Computed values

| Compound | Symmetry | System | Method | Ionization energy [eV] |
|---|---|---|---|---|
| monoclinic InGa₄NAs₄ | Cm, #8 | (0 1 0) facet, t_film = 5.9 Å | PBEsol | 5.22 |